amorphous InGaZnO₄ with a low mass density of 5.53 g cm⁻³, H atom (of a hydroxyl; nearest O at 0.981 and 2.11 Å; its O has In at 2.19 Å (which has 6 O), In at 2.20 Å (6 O), Zn at 2.27 Å (4 O)) at interstitial H (charge +1; as a hydroxyl; nearest metals In at 2.6 Å, In at 2.6 Å, Zn at 2.8 Å, Ga at 3.0 Å and Ga at 3.0 Å) by LAK on r2SCAN geometries (remark: such values missed their lab check, which had only other elements; a learned potential made the glass) => ²H C_Q 0.251 MHz, η_Q 0.05